Computed values

O5SbV in P212121, neutral Va_O, at the O-rich extreme by r²SCAN → E_f 2.89 eV
Ba4Bi3KSr3Te3 in R3 by r2SCAN+rVV10 → K0 29 GPa
BiCsTe2 in R-3m by HSE06 with spin-orbit coupling → theoretical E_gap 0.78 eV
Bi14O24W in P1 by r²SCAN → ρ 8.70 g cm⁻³, E_hull (compound itself excluded from the hull) 5 meV/atom, energy of cohesion 4.18 eV/atom
HSi in P-3m1, (0001) slab by r2SCAN+rVV10 → semilocal electron affinity χ = E_vac − EC 3.08 eV, semilocal ionisation potential IP = E_vac − EV 5.30 eV
BaGe2Se5 in Fd-3m by r2SCAN+rVV10 → cell volume per atom 29.9 Å³/atom
BiNaO3 in R3c by r2SCANh → theoretical E_gap 1.41 eV [expt.: BiNaO3 (R-3): band gap = 2.6 eV]
BaN8SrV4 in P-31m by r²SCAN → K0 95 GPa